r2SCAN+rVV10 gives Sr2MnI4F2 (P-4m2) a density of 4.71 g cm⁻³, an energy relative to competing phases of 17 meV atom⁻¹ and a cohesive energy Ec of 4.03 eV per atom.
r2SCAN+rVV10 gives NaCuBr4 (P-1) a density of 4.09 g cm⁻³, an energy relative to competing phases of 75 meV atom⁻¹ and a cohesive energy Ec of 2.60 eV per atom.
DFT (PBE) predicts that La3Fe2O10 (C2/m) has a density of 5.84 g cm⁻³, an energy relative to competing phases of 26 meV atom⁻¹, a cohesive energy Ec of 5.83 eV per atom and a DOS at the Fermi level of 0.46 per eV per atom.
r2SCAN+rVV10 gives BaYAgTe3 (Cmcm) a density of 6.19 g cm⁻³, an energy relative to competing phases of -32 meV atom⁻¹ and a cohesive energy Ec of 4.37 eV per atom.
r2SCAN meta-GGA gives Y3FeCrN5 (Imm2) a density of 5.94 g cm⁻³, an energy relative to competing phases of 99 meV atom⁻¹, a cohesive energy Ec of 5.72 eV per atom and a DOS at the Fermi level of 0.13 per eV per atom.
r2SCAN meta-GGA predicts that Y3Pt5Al6 (C2/m) has a density of 9.27 g cm⁻³, an energy relative to competing phases of 39 meV atom⁻¹, a cohesive energy Ec of 5.61 eV per atom and a DOS at the Fermi level of 0.51 per eV per atom.
optB86b-vdW gives BaBi2Sb (P-3m1) a density of 8.68 g cm⁻³, an energy relative to competing phases of 38 meV atom⁻¹ and a DOS at the Fermi level of 0.58 per eV per atom.
r2SCAN+rVV10 gives ZnNiTe (F-43m) a density of 8.03 g cm⁻³, an energy relative to competing phases of 156 meV atom⁻¹, a cohesive energy Ec of 3.23 eV per atom and a DOS at the Fermi level of 0.26 per eV per atom.